Calculated properties

Crystal  Symmetry  Functional  Remark  ΔE_f [eV/atom]
HfZr2Pt4As4  Pm  LDA  -  -0.86
BrCsO6Pd  P312, no. 149  SevenNet-l3i5 (machine-learned potential)  -  -0.28
Co7Ti2  Fmmm, no. 69  r²SCAN  doubtful  -0.18
Cl3LiNa2O3W  R3, no. 146  r²SCAN  -  -2.03
PtS6SnZr  P3m1, no. 156  rev-vdW-DF2  -  -0.89
Ba3Bi2Li2NaSb  Cm, no. 8  r²SCAN  doubtful: it includes the strain energy of another functional's geometry  -0.99
ClCuO  Pna2_1, no. 33  rVV10  -  -0.54
Co5Ni3Pt2  Amm2, no. 38  OFR2  doubtful: it includes the strain energy of another functional's geometry  -0.01
F6Ge2Ni  C2/m, no. 12  r²SCAN+rVV10  doubtful: it includes the strain energy of another functional's geometry  -2.23
NbU2  I4/mmm, no. 139  r²SCAN  -  0.15
As2Mg2Zn  Ibam, no. 72  r²SCAN  -  -0.53
SrCd3Al2  P6/mmm  r²SCAN  -  -0.13